Calculations on an O atom (neighbours Ga at 1.84 Å (which has 4 O), Zn at 1.94 Å (4 O), In at 2.08 Å (5 O); 3.29 Å from the defect) at an O vacancy (charge 0; the missing O was bonded to 1 In, 1 Ga and 1 Zn; nearest metals Zn at 1.6 Å, Ga at 1.8 Å, In at 2.5 Å, Zn at 2.6 Å and In at 3.1 Å) in low-density amorphous InGaZnO4 (5.24 g/cm³) with LAK ΔSCF on r²SCAN geometries (remark: not checked against measurements; a learned potential made the glass) yield an O 1s XPS binding energy shift vs. the mean over O atoms in the defect-free film of -0.12 eV.